[DFT (LDA)] Pb2STe (P-1), neutral Te-on-Pb antisite (next to 2 S and 4 Te), 32-atom cell, from the pure elements (remark: doubtful: it includes the strain energy of another functional's geometry): formation energy = 1.2 eV
[SevenNet-l3i5+D3(BJ) (machine-learned potential)] barium zinc oxysulfide (BaZnOS) (Pca21), neutral vacant S site, 32 atoms per supercell, pure elements as reference: formation energy = 3.7 eV
[DFT-r2SCAN] Ba2AgSbO6 (I4/m), neutral vacant O site (5-fold site), 50 atoms per supercell, pure elements as reference: formation energy = 1.4 eV
[DFT-r2SCAN] La5YSb6 (C2/m), neutral Cu interstitial, 36 atoms per supercell, pure elements as reference: formation energy = 0.2 eV
[PET-OMat-S (machine-learned potential)] Au2AgIn2 (Pmmn), neutral vacant Au site (next to 2 Ag and 6 In), 30 atoms per supercell, pure elements as reference: formation energy = 0.9 eV
[DFT-HSE06] Ta4Ga2N (Pbam), neutral vacant Ta site (15-fold site), 28 atoms per supercell, pure elements as reference (remark: doubtful: it includes the strain energy of another functional's geometry): formation energy = 2.7 eV
[SCAN+rVV10] FeIrGa (P-62m), neutral O interstitial, 27 atoms per supercell, pure elements as reference (remark: doubtful: it includes the strain energy of another functional's geometry): formation energy = -0.5 eV
[SevenNet-0 (machine-learned potential)] LaBiRu2O6 (Imm2), neutral Ru vacancy, 30-atom cell, from the pure elements: formation energy = -1.2 eV
[PET-OMat-S (machine-learned potential)] ordered FeTe1.5Se0.5 (Pm), neutral antisite Se on the Te sublattice (site 2 of 3), 24 atoms per supercell, pure elements as reference: formation energy = -0.2 eV
[r2SCAN+D3(BJ)-ATM+SOC] Ta4CuTe4Se4 (I-4m2), neutral Cu self-interstitial, 26 atoms per supercell, pure elements as reference (remark: doubtful: it includes the strain energy of another functional's geometry): formation energy = 0.2 eV
[DFT (LDA)] ordered W0.25Mo0.75S0.75Te1.25 (Pm), neutral vacant Mo site (site 3 of 3), 24 atoms per supercell, pure elements as reference (remark: doubtful: it includes the strain energy of another functional's geometry): formation energy = 4.0 eV
[PET-OMat-S (machine-learned potential)] W9NiSi6 (C2), neutral vacant Si site (next to 2 Si and 8 W), 32 atoms per supercell, pure elements as reference: formation energy = 1.7 eV
[PET-OMAD-S (machine-learned potential)] PtAgBi6 (R-3), neutral antisite Bi on the Ag sublattice, 32 atoms per supercell, pure elements as reference: formation energy = 0.2 eV
[LAK] Ca5As4P4 (C2/m), neutral Li interstitial, 26 atoms per supercell, pure elements as reference (remark: doubtful: it includes the strain energy of another functional's geometry): formation energy = 0.7 eV
[PET-OMat-S (machine-learned potential)] ordered In0.75Al0.25P0.5Sb0.5 (Fmm2), neutral vacant Sb site, 32 atoms per supercell, pure elements as reference: formation energy = 1.8 eV
[DFT-r2SCAN] Sr4GeTeI2 (P2/m), neutral antisite I on the Te sublattice, 32 atoms per supercell, pure elements as reference: formation energy = 1.1 eV
[DFT-r2SCAN] Hf2AlN MAX phase (P63/mmc), neutral vacant N site, 32 atoms per supercell, pure elements as reference (remark: doubtful): formation energy = 4.7 eV
[DFT-HSE06] Ti3Ta3C4Si2 (P-3m1), neutral N interstitial, 48-atom cell, from the pure elements (remark: doubtful: it includes the strain energy of another functional's geometry): formation energy = -1.1 eV
[r2SCAN+D3(BJ)] TiMo3S7Se (Pm), neutral vacant S site (site 4 of 7), 24 atoms per supercell, pure elements as reference: formation energy = 2.0 eV
[DFT-HSE06] Mn4CrO8 (C2/m), neutral vacant Mn site (site 1 of 3), 26 atoms per supercell, pure elements as reference (remark: not the ground state; doubtful: it includes the strain energy of another functional's geometry): formation energy = 5.7 eV
[DFT-r2SCAN] InTaO4 (Pnc2), neutral O interstitial, 24-atom cell, from the pure elements: formation energy = 2.0 eV
[DFT (LDA)] V4ZnC2S (P-6m2), neutral Zn-on-C antisite, 32-atom cell, from the pure elements (remark: doubtful: it includes the strain energy of another functional's geometry): formation energy = 4.1 eV
[DFT-r2SCAN] In2Al2BAs5 (R3m), neutral vacant In site (site 2 of 2), 40 atoms per supercell, pure elements as reference (remark: doubtful): formation energy = 2.6 eV
[rVV10] ordered Hf0.5Ti0.5SSe (C2/m), neutral antisite Hf on the Ti sublattice, 36 atoms per supercell, pure elements as reference: formation energy = -0.6 eV
[DFT-r2SCAN] Ba3AuGa (Fmmm), neutral Ga vacancy, 30-atom cell, from the pure elements: formation energy = 1.9 eV
[MACE-MPA-0 (machine-learned potential)] KBaTa2O6 (Fm-3m), neutral N interstitial, 30-atom cell, from the pure elements: formation energy = 3.3 eV
[DFT-r2SCAN] Ti5GaSi2 (I4/mcm), neutral vacant Ti site (14-fold site), 32 atoms per supercell, pure elements as reference: formation energy = 2.9 eV
[DFT-PBEsol] Na3Sr2CaSb2Bi (Amm2), neutral Sr-on-Ca antisite, 36-atom cell, from the pure elements: formation energy = -0.2 eV
[r2SCAN+rVV10] Ni2Cu3Al3 (P-62m), neutral Cu vacancy, 24-atom cell, from the pure elements: formation energy = 1.1 eV
[PET-OMat-S (machine-learned potential)] AgCd2GaSe4 (Cm), neutral Se vacancy (next to 1 Ag and 3 Cd), 32-atom cell, from the pure elements: formation energy = 1.9 eV
[DFT-r2SCAN] ordered Ga0.25Al1.75NP (Cm), neutral vacant N site (site 1 of 4), 48 atoms per supercell, pure elements as reference: formation energy = 4.3 eV
[DFT-HSE06] CaCuAs (P-6m2), neutral O interstitial, 24 atoms per supercell, pure elements as reference (remark: doubtful: it includes the strain energy of another functional's geometry): formation energy = -2.2 eV